Calculated properties

crystal, space group, system, method, remark, result
LaVO4, P4/nbm, electrons, r²SCAN + SOC, -, Seebeck coefficient at 600 K and a carrier concentration of 1e+18 cm⁻³ -710 uV/K; Seebeck coefficient at 600 K and a carrier concentration of 1e+19 cm⁻³ -513 uV/K; Seebeck coefficient at 600 K and a carrier concentration of 1e+20 cm⁻³ -323 uV/K; Seebeck coefficient at 600 K and a carrier concentration of 1e+21 cm⁻³ -172 uV/K
Hg2Cd2ZnTe5, I-4m2, holes, r²SCAN + SOC, "The undoped crystal's own electrons and holes change the coefficient by 10 μV/K or more up to 10¹⁹ per cm³ at 600 K and up to 10¹⁹ at 900 K, and the second set's often at heavier doping and lower temperature too. Those values, of which some even have their sign reversed, hang on the gap, and on giving electrons and holes the same relaxation time. r2SCAN usually makes a gap too narrow. HSE06 gives these bands a gap of 0.60 eV", Seebeck coefficient at 900 K and a carrier concentration of 1e+18 cm⁻³ -112 uV/K; Seebeck coefficient at 900 K and a carrier concentration of 1e+19 cm⁻³ 206 uV/K; Seebeck coefficient at 900 K and a carrier concentration of 1e+20 cm⁻³ 211 uV/K; Seebeck coefficient at 900 K and a carrier concentration of 1e+21 cm⁻³ 82 uV/K
tetragonal MnK3H5, I4/mcm, -, DFT-r2SCAN, -, vib. free energy (50 K) 83 meV/atom; vib. free energy (100 K) 80 meV/atom; vib. free energy (200 K) 66 meV/atom; vib. free energy (298 K) 44 meV/atom; vib. free energy (600 K) -55 meV/atom; vib. free energy (1000 K) -238 meV/atom
CaTa2O3(PO4)2, C2/c, at 300 K, DFT-r2SCAN, -, size of cubic forces relative to harmonic forces in per cent for classical thermal motion 13; four-phonon share of heat-carrying phonon scattering in per cent 10; wave-like tunneling share of κL in percent 18
triclinic Mo2Sr5N7, P-1, mobile holes (h⁺), r²SCAN + SOC, "The undoped crystal's own electrons and holes change the coefficient by 10 μV/K or more up to 10¹⁸ per cm³ at 900 K, and the second set's often at heavier doping and lower temperature too. Those values hang on the gap, and on giving electrons and holes the same relaxation time. r2SCAN usually makes a gap too narrow. HSE06 gives these bands a gap of 2.09 eV; The holes are so heavy that they may hop rather than move in bands, which the calculation assumes", Seebeck coefficient at 600 K and a carrier concentration of 1e+18 cm⁻³ 696 uV/K; Seebeck coefficient at 600 K and a carrier concentration of 1e+19 cm⁻³ 497 uV/K; Seebeck coefficient at 600 K and a carrier concentration of 1e+20 cm⁻³ 298 uV/K; Seebeck coefficient at 600 K and a carrier concentration of 1e+21 cm⁻³ 80 uV/K
Sn2IF3, C2221, -, DFT-r2SCAN, signs depend on the cell's orientation, EO coefficient r41 -2.96 pm/V; EO coefficient r52 -0.85 pm/V; EO coefficient r63 0.03 pm/V
orthorhombic WMnCa2N4, Pmn2_1, calculated at 300 K, DFT-r2SCAN, -, Λ_median of heat-carrying phonons 61 nm; median vg of heat-carrying phonons 2.9 km s⁻¹; median heat-carrier lifetime 18 ps
monoclinic Ta3NdO9, P2_1/m, -, DFT-r2SCAN, -, E_form -3.30 eV atom⁻¹